Computed values

r2SCAN gives the Sc6MnGa5 (001) surface in Immm (6.9-Å-thick slab) an electronic density of states near the Fermi level (within about 0.2 eV) of 0.638 states/eV per atom. N12 gives a sheet of Ge6SnTe8 in R-3 (2 layers) an electron affinity (EA) of 4.56 eV. BEEF-vdW predicts that Ti-site Hf (HfTi) in Ti2IrRhNi2Al2 in P-4m2 (1 of 8 replaced) has a ΔE_sub of -0.01 eV. HSE06 predicts that the (110) surface of HfO2 in Pca21 (10.9 Å film) has an electron affinity (EA) of 1.40 eV. As measured, HfO2 (phase not stated) has an electron affinity of 2.5 eV. HSE06 gives the neutral Cu vacancy (VCu) (site 1 of 7) in Cu14ZnSn in Amm2 (simulation box of 48 atoms) an electronic density of states near the Fermi level (within about 0.4 eV) of 0.237 states/eV per atom. optPBE-vdW gives a neutral Se-on-As antisite (site 2 of 2) in Y8As4PSe3 in R-3m (32-atom cell) an electronic density of states near the Fermi level (within about 0.4 eV) of 0.327 states/eV per atom. r2SCAN+rVV10 predicts that a neutral Li-on-Ti antisite (LiTi) in 3R-lithium titanium disulfide in R-3m (simulation box of 52 atoms) has an electronic density of states near the Fermi level (within about 0.4 eV) of 0.435 states/eV per atom. r2SCAN predicts that Co5PdNi6 in Cmmm has a formation energy of 0.00 eV atom⁻¹. r2SCAN-L predicts that Si-site As (AsSi) (9-fold site) in MgRh6Si4 in P-6m2 (1 of 12 replaced) (remark: doubtful: it includes the strain energy of another functional's geometry) has a ΔE_sub of 0.92 eV. PET-OMat-S (machine-learned potential) gives TaCo2NiSi5 in P3m1 a lowest ω_opt(Γ) (< 0 if imaginary) of 95.06 1/cm. PBEsol gives a neutral Sr-on-Mn antisite (SrMn) in Sr2MnTe2F2 in P-4m2 (simulation box of 28 atoms) a theoretical largest spacing between adjacent energy levels near the Fermi level of 1.283 eV and a theoretical highest occupied to lowest unoccupied eigenvalue gap of 1.283 eV. r2SCAN+rVV10+SOC gives Sr2Ir3AuGa4 in C222 an electronic density of states near the Fermi level (within about 0.4 eV) of 0.449 states/eV per atom.